Simulation summary

Crystal, Space group, Case, Theory, Remark, Result
O7S3Si2Y4, I41/amd, "point defect Mg(Y), Wyck. 16h, x/a = 0, y/b = 0.01, z/c = 0.34", r2SCAN with HSE06 band edges, further charges may be stable, charge-state transition level (0/−) referenced to the VBM 0.93 eV; charge-state transition level (0/−) under the CBM 2.60 eV
Ac3IS8Si2, C2/c, point defect S(Si), r2SCAN+rVV10 with HSE06 band edges, further charges may be stable, charge-state transition level (−/2−) referenced to the VBM 1.95 eV; charge-state transition level (−/2−) under the CBM 2.06 eV; charge-state transition level (2−/4−) referenced to the VBM 2.51 eV; charge-state transition level (2−/4−) under the CBM 1.50 eV
BiI5Sr4, C2/m, "point defect Li(Sr), 4i Wyckoff site with reduced coordinates (0.5, 0, 0.76)", HSE, further charges may be stable, charge-state transition level (0/−) referenced to the VBM 0.31 eV; charge-state transition level (0/−) under the CBM 1.68 eV
trigonal GST-225, -, point defect V(Sb), HSE, -, charge-state transition level (0/−) referenced to the VBM 0.00 eV; charge-state transition level (0/−) under the CBM 0.53 eV; charge-state transition level (−/2−) referenced to the VBM 0.00 eV; charge-state transition level (−/2−) under the CBM 0.53 eV; charge-state transition level (2−/3−) referenced to the VBM 0.00 eV; charge-state transition level (2−/3−) under the CBM 0.53 eV
HfO2, Pca21, Li on Hf's site, HSE, further charges may be stable, charge-state transition level (2+/+) referenced to the VBM 0.36 eV; charge-state transition level (2+/+) under the CBM 5.72 eV; charge-state transition level (+/0) referenced to the VBM 1.00 eV; charge-state transition level (+/0) under the CBM 5.09 eV; charge-state transition level (0/−) referenced to the VBM 1.02 eV; charge-state transition level (0/−) under the CBM 5.07 eV
N2SeZr2, P63/mmc, point defect H(i), DD-RSH-CAM, further charges may be stable, charge-state transition level (+/−) referenced to the VBM 1.19 eV; charge-state transition level (+/−) under the CBM 0.02 eV
BiMgO5V, P21/c, point defect Mo(V), HSE, further charges may be stable, charge-state transition level (+/0) referenced to the VBM 3.17 eV; charge-state transition level (+/0) under the CBM 1.22 eV
As2Ba, Pc, "point defect V(As), 2a (0.11, 0.49, 0.24)", r2SCAN+rVV10 with HSE06 band edges, -, charge-state transition level (+/−) referenced to the VBM 0.51 eV; charge-state transition level (+/−) under the CBM 0.31 eV
orthorhombic Y2W3O12, Pbcn, "O vacancy, site 8d at 0.24 0.18 0.48", HSE, -, charge-state transition level (2+/0) referenced to the VBM 3.59 eV; charge-state transition level (2+/0) under the CBM 2.57 eV
ordered Mg0.5Cd0.5Te, Cm, "point defect Li(Mg), 2a (0.25, 0, 0.75)", r2SCAN+rVV10 with HSE06 band edges, -, charge-state transition level (0/−) referenced to the VBM 0.10 eV; charge-state transition level (0/−) under the CBM 2.29 eV
monoclinic zirconium oxide, -, Si(Zr)–Y(Zr), PBE0, -, charge-state transition level (0/−) referenced to the VBM 1.21 eV
chalcopyrite magnesium silicon phosphide, -, point defect Al(Si), r2SCAN with HSE06 band edges, further charges may be stable, charge-state transition level (0/−) referenced to the VBM 0.23 eV; charge-state transition level (0/−) under the CBM 1.77 eV
sulvanite-type copper vanadium selenide, -, point defect Cu(i), r2SCAN with HSE06 band edges, -, charge-state transition level (+/0) referenced to the VBM 1.09 eV; charge-state transition level (+/0) under the CBM 0.64 eV; charge-state transition level (0/−) referenced to the VBM 1.36 eV; charge-state transition level (0/−) under the CBM 0.37 eV
La4N2Se3, C2/c, point defect V(N), r2SCAN+rVV10 with HSE06 band edges, further charges may be stable, charge-state transition level (3+/2+) referenced to the VBM 1.07 eV; charge-state transition level (3+/2+) under the CBM 1.32 eV; charge-state transition level (2+/+) referenced to the VBM 2.09 eV; charge-state transition level (2+/+) under the CBM 0.30 eV
hafnon (hafnium orthosilicate), -, point defect Hf(i), DD-RSH-CAM, -, charge-state transition level (4+/3+) referenced to the VBM 4.34 eV; charge-state transition level (4+/3+) under the CBM 4.58 eV; charge-state transition level (3+/2+) referenced to the VBM 5.53 eV; charge-state transition level (3+/2+) under the CBM 3.39 eV; charge-state transition level (2+/+) referenced to the VBM 6.25 eV; charge-state transition level (2+/+) under the CBM 2.66 eV
6H-zinc(II) sulfide, -, "point defect S(Zn), 2a (0, 0, 0)", r2SCAN with HSE06 band edges, -, charge-state transition level (−/2−) referenced to the VBM 2.17 eV; charge-state transition level (−/2−) under the CBM 1.23 eV
stannite-type silver zinc tin sulfide, -, point defect Ag(Zn), HSE, -, charge-state transition level (0/−) referenced to the VBM 0.26 eV; charge-state transition level (0/−) under the CBM 1.08 eV
AgTe2Y, P-421m, point defect Sr(Ag), r2SCAN+rVV10 with HSE06 band edges, -, charge-state transition level (+/0) referenced to the VBM 1.43 eV; charge-state transition level (+/0) under the CBM 0.02 eV
IrF3, R-3c, interstitial Li, r2SCAN with HSE06 band edges, further charges may be stable, charge-state transition level (+/0) referenced to the VBM 2.13 eV; charge-state transition level (+/0) under the CBM 1.09 eV
KLaNaNbO5, P4/nmm, point defect Mg(La), HSE, -, charge-state transition level (+/−) referenced to the VBM 1.42 eV; charge-state transition level (+/−) under the CBM 3.65 eV
cubic potassium antimonide, Fm-3m, "point defect Sr(K), Wyckoff position 8c at (0.25, 0.25, 0.25)", DD-RSH-CAM, -, charge-state transition level (+/0) referenced to the VBM 1.82 eV; charge-state transition level (+/0) under the CBM 0.01 eV
BeCd3Te4, P-43m, point defect Te(i), r2SCAN+rVV10 with HSE06 band edges, -, charge-state transition level (+/0) referenced to the VBM 0.35 eV; charge-state transition level (+/0) under the CBM 1.75 eV; charge-state transition level (0/2−) referenced to the VBM 1.58 eV; charge-state transition level (0/2−) under the CBM 0.51 eV
Zn4Se3S, R3m, "Li on Zn's site, site 3a at 0 0 0.74", DD-RSH-CAM, further charges may be stable, charge-state transition level (+/−) referenced to the VBM 0.17 eV; charge-state transition level (+/−) under the CBM 2.93 eV
BeP4Si2Zn, I-4, point defect Ce(Zn), HSE, -, charge-state transition level (+/0) referenced to the VBM 1.70 eV; charge-state transition level (+/0) under the CBM 0.27 eV